WC run on WFeBa2O6 double perovskite (Fm-3m), Bi_{Fe} center, on 1 of 4 sublattice sites (remark: doubtful: it includes the strain energy of another functional's geometry) finished: substitution energy = 3.48 eV
r2SCAN+rVV10 run on CoRuTaTi (Pmmm), W_{Ta} center, on 1 of 8 sublattice sites finished: substitution energy = 1.07 eV